crystal; space group; case; theory; m_e* [m_e]
C₈H₅ClN₄; P1̄; external pressure of 4.5 GPa; rVV10; 1.12